clean Ru(0001) surface, tricarbonyl(2,3-dimethylbutadiene)ruthenium adsorbed on a full inhibitor layer of butanal (bound by butanal → C4H7O* + ½ H2; 3.8 per nm²), 1.57 nm² cell, gas at 10 Pa; transition-state theory on r²SCAN+rVV10 (remark: not checked against measurements; with estimated vibrations); log10 of the equilibrium fractional coverage by the intact molecule, ignoring reactions (250 °C) -9.5
clean Mo(110) surface, pyrrole adsorbed, 1.12 nm² cell, gas at 10 Pa; transition-state theory on r²SCAN+rVV10; log10 of the equilibrium fractional coverage by the intact molecule, ignoring reactions (250 °C) 0.0
methyl-functionalized amorphous SiO2 (model of SiOCH) with 2.8 Si-CH3/nm² and 1.4 OH/nm², trimethylamine adsorbed, 1.45 nm² cell, gas at 10 Pa; transition-state theory on HSE06-D3(BJ)//r²SCAN+rVV10 (remark: not checked against measurements; one patch of a glass that a learned potential made; the slab may have a lower form); log10 of the equilibrium fractional coverage by the intact molecule, ignoring reactions (250 °C) -4.6
a-HfO2 slab with 6.7 surface OH per nm², Mo(CO)6 adsorbed, 1.19 nm² cell, gas at 10 Pa; transition-state theory on HSE06-D3(BJ)//r²SCAN+rVV10 (remark: not checked against measurements; one patch of a glass that a learned potential made); log10 of the equilibrium fractional coverage by the intact molecule, ignoring reactions (250 °C) -4.4
a-Si3N4 with an areal density of 4.3 per nm² for NH2 and 4.3 per nm² for NH, tetrakis(dimethylamido)titanium adsorbed on a full inhibitor layer of acetic acid (bound by AcOH + NH2* → C2H3O2* + NH3; 4.3 per nm²), 1.16 nm² cell, gas at 10 Pa; transition-state theory on HSE06-D3(BJ)//r²SCAN+rVV10 (remark: not checked against measurements; one patch of a glass that a learned potential made; the slab has a lower form; with estimated vibrations); log10 of the equilibrium fractional coverage by the intact molecule, ignoring reactions (250 °C) -7.7
bare W(110), Mo(CO)6 adsorbed on a full inhibitor layer of hexanethiol (bound by HexSH → C6H13S* + ½ H2; 6.1 per nm²), less one molecule per cell,, 1.48 nm² cell, gas at 10 Pa; transition-state theory on optB88-vdW//r²SCAN+rVV10 (remark: not checked against measurements; the reference layer relaxed to a lower form; with estimated vibrations); log10 of the equilibrium fractional coverage by the intact molecule, ignoring reactions (250 °C) -7.1
clean TiN(100), bis(ethylcyclopentadienyl)ruthenium adsorbed on a full inhibitor layer of ethanol (bound by EtOH → C2H5O* + ½ H2; 6.7 per nm²), less one molecule per cell,, 1.78 nm² cell, gas at 10 Pa; transition-state theory on optB88-vdW//r²SCAN+rVV10 (remark: not checked against measurements; its electronic state is in doubt; with estimated vibrations); log10 of the equilibrium fractional coverage by the intact molecule, ignoring reactions (250 °C) -6.4
hydroxylated m-ZrO2(-111) with 4.5 bridging OH/nm², HfCl4 adsorbed on a full inhibitor layer of aniline (bound by aniline + OH* → C6H6N* + H2O; 2.3 per nm²), less one molecule per cell,, 1.33 nm² cell, gas at 10 Pa; transition-state theory on HSE06-D3(BJ)//r²SCAN+rVV10 (remark: not checked against measurements; with estimated vibrations); log10 of the equilibrium fractional coverage by the intact molecule, ignoring reactions (250 °C) 0.0
a-Al2O3 slab with 7.2 surface OH per nm², trimethylgallium adsorbed on a full inhibitor layer of aniline (bound by aniline + OH* → C6H6N* + H2O; 4.5 per nm²), 1.11 nm² cell, gas at 10 Pa; transition-state theory on r²SCAN+rVV10 (remark: not checked against measurements; one patch of a glass that a learned potential made; the slab has a lower form; with estimated vibrations); log10 of the equilibrium fractional coverage by the intact molecule, ignoring reactions (250 °C) -8.8
bare Cu(111), tricarbonyl(trimethylenemethane)ruthenium adsorbed on a full inhibitor layer of 2,2,6,6-tetramethyl-3,5-heptanedione (enol) (bound by Hthd → C11H19O2* + ½ H2; 1.3 per nm²), 1.48 nm² cell, gas at 10 Pa; transition-state theory on optB88-vdW//r²SCAN+rVV10 (remark: not checked against measurements; the inhibitors move aside, over an unknown barrier; with estimated vibrations); log10 of the equilibrium fractional coverage by the intact molecule, ignoring reactions (250 °C) -10.6
hydrogen-passivated Si0.5Ge0.5(100)-(2×1) surface with a single H on every dimer atom, Ge2H6 adsorbed, 1.22 nm² cell, gas at 10 Pa; transition-state theory on optB88-vdW//r²SCAN+rVV10 (remark: not checked against measurements; one random arrangement of the alloy); log10 of the equilibrium fractional coverage by the intact molecule, ignoring reactions (250 °C) -8.1
bare C54-TiSi2(001), MoCl5 adsorbed on a full inhibitor layer of butanethiol (bound by BuSH → C4H9S* + H*; 5.1 per nm²), less one molecule per cell,, 1.57 nm² cell, gas at 10 Pa; transition-state theory on rev-vdW-DF2//r²SCAN+rVV10 (remark: not checked against measurements; the slab has a lower form; with estimated vibrations); log10 of the equilibrium fractional coverage by the intact molecule, ignoring reactions (400 °C) -1.6
a-TiO2 slab with 4.1 surface OH per nm², pyridine adsorbed, 1.46 nm² cell, gas at 10 Pa; transition-state theory on optB88-vdW//r²SCAN+rVV10 (remark: not checked against measurements; one patch of a glass that a learned potential made); log10 of the equilibrium fractional coverage by the intact molecule, ignoring reactions (250 °C) -0.6
wurtzite CoO(0001) with 5.7 bridging OH per nm² (a model of cobalt's native oxide), MoCl5 adsorbed on a full inhibitor layer of acetylacetone (enol) (bound by Hacac + OH* → C5H7O2* + H2O; 2.8 per nm²), 1.40 nm² cell, gas at 10 Pa; transition-state theory on HSE06-D3(BJ)//r²SCAN+rVV10 (remark: not checked against measurements; a surface atom is drawn up, over an unknown barrier; with estimated vibrations); log10 of the equilibrium fractional coverage by the intact molecule, ignoring reactions (400 °C) 0.0
hydroxylated wurtzite ZnO(0001), with 5.6 bridging OH per nm², MoO2Cl2 adsorbed, 1.08 nm² cell, gas at 10 Pa; transition-state theory on HSE06-D3(BJ)//r²SCAN+rVV10 (remark: not checked against measurements; includes a rearrangement of the surface; the polar slab has an unscreened field); log10 of the equilibrium fractional coverage by the intact molecule, ignoring reactions (250 °C) 0.0
Si(100)-(2×1):H with one H per dimer atom, GeCl4 adsorbed, 1.18 nm² cell, gas at 10 Pa; transition-state theory on HSE06-D3(BJ)//r²SCAN+rVV10 (remark: not checked against measurements); log10 of the equilibrium fractional coverage by the intact molecule, ignoring reactions (250 °C) -8.0